{"formula": "gas-phase dissociative electron attachment e⁻ + Te(NH2)(NEtMe) → Te(NEtMe)⁻ + NH2", "xc": "CCSD(T)//ωB97X-D3(BJ)", "remark": "not checked against measurements", "Eth (thermochemical, 0 K) [eV]": 0.53}
{"formula": "YPdTl", "sg": "P6̄2m", "case": "crystal structure from r2SCAN", "xc": "LAK + Boltzmann transport with a constant mean free path", "remark": "not checked against measurements", "transverse orbital magnetoresistance Δρ/ρ at Bλ = 100 T nm (averaged over three axes) [%]": 3.3, "transverse orbital magnetoresistance Δρ/ρ at Bλ = 1000 T nm (averaged over three axes) [%]": 62, "longitudinal orbital MR (three-axis average, field × mean free path = 100 T nm) [%]": 1.2, "longitudinal orbital MR (three-axis average, field × mean free path = 1000 T nm) [%]": 18}